{"formula": "WOCl4 adsorbed on bare Ir(111)", "case": "coverage 0.98 per nm², intact", "xc": "rev-vdW-DF2", "remark": "partly dissociated, with a bond stretched by over 18%; at best metastable, as a reacted form is lower in r2SCAN+rVV10", "shortest bond from adsorbate W to surface Ir [angstrom]": 2.52}